Simulation summary

[GGA-PBEsol] scandium palladium arsenide Sc5Pd2As (space group #69), neutral As on the Pd site (As(Pd)), calculated in a cell of 32 atoms: density of states within about 0.4 eV of the Fermi level = 0.998 states/eV per atom
[HISS] RuPt2Ni2Al5 (space group P4mm), Sn substituting for Al (site 2 of 5), 10% Sn: density of states within about 0.4 eV of the Fermi level = 0.242 states/eV per atom
[GGA-PBEsol] lanthanum titanium antimonide La3TiSb5 (space group #193), As replacing Sb (As(Sb)) (8-fold site), 1 out of 20: density of states within about 0.4 eV of the Fermi level = 0.390 states/eV per atom
[r2SCAN-L] Hf-Ni-Al compound Hf2Ni9Al (space group #123): density of states within about 0.4 eV of the Fermi level = 0.690 states/eV per atom